DFT results

Fe1 In3 O10 Ti2 (P2_1) by r²SCAN+U, with HSE06's ε∞ → max. Gamma-point phonon frequency (incl. LO/TO splitting) 858 1/cm